Calculations on triclinic Cr3W3Os2S8 (chromium tungsten osmium sulfide) [No. 1] with HSE06 hybrid DFT yield a W3OsS4–Cr3OsS4 mixing energy (P-1 endmembers as reference) of -18.04 meV per atom.